HSE06 on r2SCAN+rVV10 geometries predicts that magnesium and tungsten co-doped ZrO2, antipolar orthorhombic phase (Pbca), at 6.25% and 6.25% of cation sites, respectively (stress-free, one quasi-random Zr28Mg2W2O64 cell) (remark: not checked against measurements) has a highest filled level relative to the polar Pca21 phase's (aligned at the anions) of -0.11 eV and a lowest empty level relative to the polar Pca21 phase's (aligned at the anions) of -0.10 eV.

HSE06 on r2SCAN+rVV10 geometries gives ZrO2 with the monoclinic P21/c structure, Tm acceptors on 18.8% of the cation sublattice, O-site vacancies (4.69%) providing charge compensation (stress-free, one quasi-random Zr26Tm6O61 cell) (remark: not checked against measurements; the polar phase is strongly distorted; the monoclinic phase is strongly distorted; 4f levels left out) a highest filled level relative to the polar Pca21 phase's (aligned at the anions) of -0.09 eV and a lowest empty level relative to the polar Pca21 phase's (aligned at the anions) of 0.06 eV.

HSE06 on r2SCAN+rVV10 geometries predicts that monoclinic HfO2 (P21/c) alloyed with Sc and Mo at 6.25% and 3.12% of the metal sites, respectively (stress-free, one quasi-random Hf29Sc2MoO64 cell) (remark: not checked against measurements) has a highest filled level relative to the polar Pca21 phase's (aligned at the anions) of 0.04 eV and a lowest empty level relative to the polar Pca21 phase's (aligned at the anions) of -0.10 eV.

HSE06 on r2SCAN+rVV10 geometries gives tetragonal P42/nmc ZrO2 with Sr and Mo substituting 6.25% and 6.25% of the cations, respectively (stress-free, one quasi-random Zr28Sr2Mo2O64 cell) (remark: not checked against measurements) a highest filled level relative to the polar Pca21 phase's (aligned at the anions) of -0.09 eV and a lowest empty level relative to the polar Pca21 phase's (aligned at the anions) of 0.20 eV.

HSE06 on r2SCAN+rVV10 geometries predicts that tetragonal P42/nmc Hf0.5Zr0.5O2 with Ca and Ta substituting 3.12% and 6.25% of the cations, respectively (stress-free, one quasi-random Zr15Hf14Ta2CaO64 cell) (remark: not checked against measurements; the tetragonal cell is distorted, and is tetragonal only on average) has a highest filled level relative to the polar Pca21 phase's (aligned at the anions) of -0.06 eV and a lowest empty level relative to the polar Pca21 phase's (aligned at the anions) of -0.04 eV.

HSE06 on r2SCAN+rVV10 geometries predicts that non-polar orthorhombic (Pbcn) Hf0.5Zr0.5O2 with Sc on 6.25% of the cation sites and Cl on 3.12% of the anion sites (stress-free, one quasi-random Hf15Zr15Sc2O62Cl2 cell) (remark: not checked against measurements) has a highest filled level relative to the polar Pca21 phase's (aligned at the anions) of -0.32 eV and a lowest empty level relative to the polar Pca21 phase's (aligned at the anions) of 0.22 eV.

HSE06 on r2SCAN+rVV10 geometries predicts that ZrO2 with the monoclinic P21/c structure, Ho acceptors on 6.25% of the cation sublattice, O-site vacancies (1.56%) providing charge compensation (stress-free, one quasi-random Zr30Ho2O63 cell) (remark: not checked against measurements; 4f levels left out) has a highest filled level relative to the polar Pca21 phase's (aligned at the anions) of 0.03 eV and a lowest empty level relative to the polar Pca21 phase's (aligned at the anions) of 0.31 eV.

HSE06 on r2SCAN+rVV10 geometries gives monoclinic ZrO2 (P21/c) alloyed with Mg and Mo at 3.12% and 3.12% of the metal sites, respectively (stress-free, one quasi-random Zr30MgMoO64 cell) (remark: not checked against measurements) a highest filled level relative to the polar Pca21 phase's (aligned at the anions) of -0.02 eV and a lowest empty level relative to the polar Pca21 phase's (aligned at the anions) of -0.09 eV.

HSE06 on r2SCAN+rVV10 geometries predicts that tetragonal P42/nmc ZrO2 with La and W substituting 12.5% and 6.25% of the cations, respectively (stress-free, one quasi-random Zr26La4W2O64 cell) (remark: not checked against measurements; the tetragonal cell is distorted, and is tetragonal only on average) has a highest filled level relative to the polar Pca21 phase's (aligned at the anions) of -0.07 eV and a lowest empty level relative to the polar Pca21 phase's (aligned at the anions) of 0.40 eV.

HSE06 on r2SCAN+rVV10 geometries gives tetragonal (P42/nmc) Hf0.5Zr0.5O2 with Zn on 6.25% of the cation sites and W on 6.25% of the cation sites (stress-free, one quasi-random Hf14Zr14Zn2W2O64 cell) (remark: not checked against measurements) a highest filled level relative to the polar Pca21 phase's (aligned at the anions) of -0.14 eV and a lowest empty level relative to the polar Pca21 phase's (aligned at the anions) of 0.20 eV.

HSE06 on r2SCAN+rVV10 geometries predicts that La-V co-doped Pbcn HfO2 (6.25 cat.% La, 6.25 cat.% V) (stress-free, one quasi-random Hf28La2V2O64 cell) (remark: not checked against measurements) has a highest filled level relative to the polar Pca21 phase's (aligned at the anions) of -0.24 eV and a lowest empty level relative to the polar Pca21 phase's (aligned at the anions) of 0.22 eV.

HSE06 on r2SCAN+rVV10 geometries gives Sr-Mo co-doped Pbcn HfO2 (6.25 cat.% Sr, 6.25 cat.% Mo) (stress-free, one quasi-random Hf28Sr2Mo2O64 cell) (remark: not checked against measurements) a highest filled level relative to the polar Pca21 phase's (aligned at the anions) of -0.22 eV and a lowest empty level relative to the polar Pca21 phase's (aligned at the anions) of 0.23 eV.

HSE06 on r2SCAN+rVV10 geometries predicts that tetragonal (P42/nmc) ZrO2 with La on 9.38% of the cation sites and V on 9.38% of the cation sites (stress-free, one quasi-random Zr26La3V3O64 cell) (remark: not checked against measurements; the polar phase is strongly distorted; the tetragonal cell is distorted, and is tetragonal only on average) has a highest filled level relative to the polar Pca21 phase's (aligned at the anions) of 0.03 eV and a lowest empty level relative to the polar Pca21 phase's (aligned at the anions) of 0.23 eV.

HSE06 on r2SCAN+rVV10 geometries predicts that Ba-Nb co-doped Pbcn Hf0.5Zr0.5O2 (6.25 cat.% Ba, 12.5 cat.% Nb) (stress-free, one quasi-random Hf13Zr13Nb4Ba2O64 cell) (remark: not checked against measurements) has a highest filled level relative to the polar Pca21 phase's (aligned at the anions) of -0.58 eV and a lowest empty level relative to the polar Pca21 phase's (aligned at the anions) of 0.07 eV.

HSE06 on r2SCAN+rVV10 geometries predicts that monoclinic ZrO2 (P21/c) alloyed with Ca and W at 3.12% and 3.12% of the metal sites, respectively (stress-free, one quasi-random Zr30CaWO64 cell) (remark: not checked against measurements) has a highest filled level relative to the polar Pca21 phase's (aligned at the anions) of -0.03 eV and a lowest empty level relative to the polar Pca21 phase's (aligned at the anions) of -0.12 eV.

HSE06 on r2SCAN+rVV10 geometries gives barium and molybdenum co-doped HfO2, antipolar orthorhombic phase (Pbca), at 6.25% and 6.25% of cation sites, respectively (stress-free, one quasi-random Hf28Ba2Mo2O64 cell) (remark: not checked against measurements) a highest filled level relative to the polar Pca21 phase's (aligned at the anions) of 0.24 eV and a lowest empty level relative to the polar Pca21 phase's (aligned at the anions) of -0.16 eV.

HSE06 on r2SCAN+rVV10 geometries gives magnesium and tantalum co-doped ZrO2, antipolar orthorhombic phase (Pbca), at 6.25% and 12.5% of cation sites, respectively (stress-free, one quasi-random Zr26Ta4Mg2O64 cell) (remark: not checked against measurements) a highest filled level relative to the polar Pca21 phase's (aligned at the anions) of 0.07 eV and a lowest empty level relative to the polar Pca21 phase's (aligned at the anions) of -0.15 eV.